Simulation summary

| Crystal | Symmetry | Case | Functional | Remark | E$_{vac}$ − E$_{CBM}$ [eV] |
|---|---|---|---|---|---|
| K$_2$PtH$_4$ | P4$_2$/mnm, No. 136 | (100) surface plane, 5.6 Å thick | MS2 | - | 1.4 |
| Mg3Zn3S5Se | Cm | (010) surface, 5.9 Å film | hybrid DFT (HSE06) | - | 2.9 |
| Bi$_2$O$_2$ClBr | P4mm, No. 99 | atomically thin sheet, 2-layer slab | rev-vdW-DF2 | doubtful | 5.1 |
| Ga$_3$NPSb | P3m1, No. 156 | (11$\bar{2}$0) surface plane, 5.6 Å thick | hybrid DFT (HSE06) | - | 4.2 |